First-principles data

In2Cu2AgNi3 (space group Pmm2, orthorhombic) | revPBE | ΔE_f: 0.05 eV/atom
InKP2S7 (space group C2, monoclinic) | PBE (remark: doubtful: it includes the strain energy of another functional's geometry) | ΔE_f: -0.51 eV/atom
GeTe (space group P6_3/mmc, hexagonal) | SevenNet-0 (machine-learned potential) | ΔE_f: -0.07 eV/atom; vs expt.: GeTe (R3m): formation enthalpy -33.5 kJ/mol
TaAsBr (space group P-6m2, hexagonal) | r2SCAN (remark: doubtful: it includes the strain energy of another functional's geometry) | ΔE_f: -0.29 eV/atom